Calculations on orthorhombic Rh5Ge2Si (space group Pbam) with rev-vdW-DF2 (remark: doubtful: it includes the strain energy of another functional's geometry) yield an E_form of -0.47 eV per atom.
Calculations on orthorhombic V3CrMn (space group Cmcm) with r2SCAN yield an E_form of -0.07 eV per atom.
With optB88-vdW, we obtain for monoclinic Au6Ag2Zn3 (space group C2/m) (remark: doubtful: it includes the strain energy of another functional's geometry) an E_form of -0.13 eV per atom.
Calculations on tetragonal Nb2Ir2GaSb (space group I-42d) with r2SCAN yield an E_form of -0.68 eV per atom.
With PBEsol, we obtain for orthorhombic TiTa6W5 (space group Immm) an E_form of -0.08 eV per atom.
With PBEsol, we obtain for melilite-type Sr2MgSi2O7 an E_form of -3.09 eV per atom. In the lab, it shows a formation enthalpy of -921.74 kcal/mol (298 K).
Calculations on ZrRh6Ge4 (space group P-6m2) with optB88-vdW (remark: doubtful: it includes the strain energy of another functional's geometry) yield an E_form of -0.49 eV per atom.
Calculations on orthorhombic Pd6Au4MgAl (space group Amm2) with r2SCAN yield an E_form of -0.43 eV per atom.